DFT results

NO adsorbed on amorphous SiO2 with 4.1 Si-CH3 per nm², coverage 0.69 per nm², reacted: CH3NO (with CH3 from the surface, on Si)
functional: RPBE-D3//r²SCAN+rVV10
remark: not checked against measurements; one small patch, and a learned potential made the glass; other products may be lower
E_ads for reactive adsorption from the gas phase (negative if exothermic): -0.51 eV

octafluorocyclobutane adsorbed on bare Si(100), with buckled dimers (p(2×2)), coverage 0.85 per nm², reacted: split into C4F6 (unbound) and 2 × F (on Si), 2 C-F bonds opened
functional: r²SCAN+rVV10
remark: this method missed its lab check; other products may be lower
E_ads for reactive adsorption from the gas phase (negative if exothermic): -4.39 eV